Within hybrid DFT (HSE06), Hf2CrPt (P4/mmm) is found to have a density of states within about 0.2 eV of the Fermi level of 0.566 states/eV per atom, a spin polarisation near the Fermi level of -48.35 % and a largest spin moment on one atom of 2.067 μB.
Within PET-OMat-S (machine-learned potential), W2Ru5Ni (#38) is found to have a formation energy of -0.08 eV/atom.